First-principles data

Compound	Space group	Theory	Remark	Result
GeLiNO	Pmmn	PBEsol	doubtful	hole effective mass (harmonic mean over directions) 0.753 m_e
Cs4K2Rb2S3Se	Fmm2	GAM	doubtful	hole effective mass (harmonic mean over directions) 2.647 m_e
F6FeFr	R-3	SCAN+rVV10	doubtful	hole effective mass (harmonic mean over directions) 4.916 m_e
AgIrS2	R-3m	vdW-DF3-opt1	doubtful: the gap is so narrow that the bands may be inverted	hole effective mass (harmonic mean over directions) 0.642 m_e
Al2Au2SSe3	C2	r2SCAN	-	hole effective mass (harmonic mean over directions) 1.067 m_e
Be2HgSSe2	P3m1	PBEsol	-	hole effective mass (harmonic mean over directions) 0.282 m_e; modulus of rigidity (Hill average) 32.41 GPa; Hill-averaged Young's modulus 83.93 GPa; stiffness matrix element C11 103.2 GPa; stiffness matrix element C12 39.37 GPa
InK2S4Sc	P-3m1	PBEsol	-	hole effective mass (harmonic mean over directions) 0.565 m_e; modulus of rigidity (Hill average) 29.20 GPa; Hill-averaged Young's modulus 73.42 GPa; stiffness matrix element C11 93.98 GPa; stiffness matrix element C12 35.02 GPa
Y2SiMoO8	I-4	r2SCAN	doubtful	hole effective mass (harmonic mean over directions) 4.119 m_e